Simulation summary

[hybrid DFT (HSE06)] YBiOS2 (Ima2): computed lowest direct bandgap = 2.385 eV
[hybrid DFT (HSE06)] Pt3Pd5 (R-3m): average DOS within approximately ±0.2 eV of the Fermi level = 1.397 states/eV per atom
[DFT-PBEsol] vanadium carbide V3C4 (Immm), on the lattice of V3B4 (remark: without LO-TO splitting): highest phonon wavenumber at q = 0 (without LO–TO splitting) = 1086 cm^-1
[DFT (r2SCAN)] Ti6Al3CN2 (C2/m): average DOS within approximately ±0.4 eV of the Fermi level = 0.455 states/eV per atom
[DFT (LDA)] intermetallic WPt5 (P-62m), at 1.5 GPa: average DOS within approximately ±0.2 eV of the Fermi level = 1.050 states/eV per atom
[MACE-MPA-0 (machine-learned potential)] Nb2Mn (I4/mcm): bulk modulus = 174 GPa
[GW (G0W0@r2SCAN)] ordered KI0.25Cl0.25Br0.5 (I-4), +1.5% biaxial strain in the (001) plane: computed lowest direct bandgap = 6.829 eV
[PET-OMat-S+D3(BJ) (machine-learned potential)] KAgRbIrH6 (F-43m): mean atomic volume = 13.4 Å^3/atom
[optB86b-vdW] intermetallic Ta3Nb4 (I4/mmm), -1.5% biaxial strain in the (110) plane: average DOS within approximately ±0.2 eV of the Fermi level = 1.494 states/eV per atom
[DFT-PBEsol] Sn4MgSe2Te3 (R3m): lowest zone-center optical phonon frequency (negative if imaginary) = 38.45 cm^-1
[DFT-PBEsol] HfSiC2 (Pmc21), -3.6% biaxial strain in the (001) plane: mean atomic volume = 12.2 Å^3/atom
[DFT (r2SCAN)] MgMoN2 (P63/mmc), +1% uniaxial strain along [0001]: computed band gap = 0.95 eV
[HSEsol] In2GaP3 (Cmc21): computed lowest direct bandgap = 1.575 eV
[DFT (r2SCAN)] MgCdTe2 (P-4m2), +2.4% biaxial strain in the (001) plane: length of lattice vector a = 4.722 Å, c = 6.264 Å, ρ = 4.660 g/cm3, mean NN distance = 2.821 Å, minimum first-shell coordination distance d_min of Cd = 2.857 Å, first-shell Cd bond distance (max.) = 2.857 Å
[DFT (LDA)] SrPbCu2O2S2 (P3m1): E_f = -1.20 eV/atom
[DFT-PBEsol] intermetallic Hf2Cu3Ga (R-3m) (remark: without LO-TO splitting): highest phonon wavenumber at q = 0 (without LO–TO splitting) = 295 cm^-1
[hybrid DFT (HSE06)] iron iodide FeI4 (Cmmm): net magnetic moment μ = 0.00 μ_B/atom
[DFT (r2SCAN)] ordered Cd0.25Hg0.75Te (Amm2), +1.8% shear strain between [001] and [100]: mean NN distance = 2.841 Å, minimum first-shell coordination distance d_min of Cd = 2.836 Å, first-shell Cd bond distance (max.) = 2.845 Å
[DFT (r2SCAN)] ordered KLiSe0.5Te0.5 (P4mm), +2.4% uniaxial strain along [110], other dimensions held: computed lowest direct bandgap = 2.925 eV
[DFT (r2SCAN)] calcium ruthenium platinum oxide Ca2RuPtO6 (C2/m): net magnetic moment μ = 0.20 μ_B/atom
[evGW0@r2SCAN] calcium magnesium telluride Ca2MgTe3 (P-3m1): computed lowest direct bandgap = 4.064 eV
[r2SCAN+SOC] Nb4WC2N3 (P-6m2): E_f = -0.91 eV/atom
[r2SCAN+D3(BJ)] LaY2F3At6 (Cm): mean atomic volume = 30.9 Å^3/atom
[DFT (r2SCAN)] NiAs-type beryllium telluride: E_f = 0.10 eV/atom